DFT results

According to r2SCAN+rVV10, the reaction O-H* + SiH3(NMe2) → O-SiH3* + HNMe2 (first ligand exchange) on α-cristobalite SiO2(101) with 4.9 single silanols per nm² (1.63 nm² cell) (remark: charges from the smooth valence density) has a q_Bader(reacting O) at the TS of -1.56 e, a q_Bader(reacting H) at the TS of 0.55 e, a q_Bader(reacting Si) at the TS of 2.69 e and a q_Bader(reacting N) at the TS of -1.46 e.